formula & space group & method & result \\
\hline
monoclinic BaMo₂TeO₉ & - & r²SCAN & second-order elastic constant C44 35.0 GPa; second-order elastic constant C55 27.5 GPa; second-order elastic constant C66 25.9 GPa; second-order elastic constant C15 0.3 GPa; second-order elastic constant C25 3.7 GPa; second-order elastic constant C35 -1.8 GPa \\
rhombohedral Rb₂Np₃HfO₁₂ & R3̄m, no. 166 & HSE06 & calculated smallest direct band-gap energy E_g,dir 3.49 eV \\
orthorhombic Ba₂Ag₅Ga₅ & Amm2, no. 38 & r²SCAN & nearest-neighbour bond length d(Ag–Ga) 2.63 angstrom; nearest-neighbour bond length d(Ba–Ag) 3.43 angstrom \\
tetragonal NiRhO₄ & I4₁md, no. 109 & r²SCAN+U & nearest-neighbour bond length d(Ni–O) 1.89 angstrom; nearest-neighbour bond length d(Rh–O) 1.90 angstrom \\
orthorhombic NiPd₅Zn₆ & Cmmm, no. 65 & r²SCAN & average QTAIM atomic volume of Ni 12.7 Å^3; average QTAIM atomic volume of Pd 16.5 Å^3; average QTAIM atomic volume of Zn 11.2 Å^3 \\
Sc2WC2 & C2/c & r²SCAN & reflectance trough wavelength 510 nm; dip reflectivity R_dip 33 % \\
Ca5Cu2Ir2O12 & P1 & r²SCAN & band gap pressure coefficient -13.4 meV/GPa; calculated ∂E_g/∂(ln V) 1.33 eV; calculated logarithmic volume derivative of the minimum direct bandgap 1.04 eV; logarithmic volume derivative of the magnetic moment 0.19; incompressibility K 99.0 GPa \\
monoclinic SrMn₃(P₂O₇)₂ & P2₁/c, no. 14 & r²SCAN+U & principal component of the electric field gradient at the strontium site -4.36 ×10²¹ V/m²; EFG asymmetry (Sr) 0.29; absolute value of eQV_zz/h at the strontium nucleus 32.1 MHz; highest Sr NQR frequency 5.32 MHz \\
Sr2Cu4AlGe3 & P-4m2 & r²SCAN & K_0 79 GPa \\
PtAsS4 & C2/m & r²SCAN+rVV10 & ε_2 at 3 eV excluding the intraband (Drude) term 13; ε_2 at 5 eV excluding the intraband (Drude) term 11 \\
orthorhombic Cu₂HgSiTe₂Se₂ & Fmm2, no. 42 & r²SCAN+rVV10 & effective electron mass in the b direction 0.089 m_e; electron effective mass along a 0.15 m_e; electron mass parallel to the c-axis 0.35 m_e \\
monoclinic Cs₂Na₂CeSe₄ & C2/m, no. 12 & r²SCAN with spin–orbit coupling & valence-band spin splitting Δ_v 0.00 meV; linear-in-k valence-band spin-splitting parameter 0.00 eV Å; SOC-induced conduction-band spin splitting 0.00 meV; spin-splitting coefficient α_CB 0.00 eV Å \\
CuGaZrSe3 & Cmcm & r²SCAN & electron effective mass along a 0.23 m_e; electron mass parallel to the c-axis 5.2 m_e; effective electron mass in the b direction 5.9 m_e \\
trigonal CsV(SO₄)₂ & P3̄, no. 147 & r²SCAN+U & in-plane (ab) electron effective mass 4.4 m_e \\
trigonal Sn₅Te₇ & P3̄m1, no. 164 & r²SCAN+rVV10 & ε_1 at 633 nm 9.5; imaginary dielectric function ε_2(633 nm) 15 \\
tetragonal MnPd₆Zn & P4/mmm, no. 123 & r²SCAN & second-order elastic constant C11 203 GPa; second-order elastic constant C12 146 GPa; second-order elastic constant C13 148 GPa; second-order elastic constant C33 203 GPa; second-order elastic constant C44 76.5 GPa; second-order elastic constant C66 71.2 GPa \\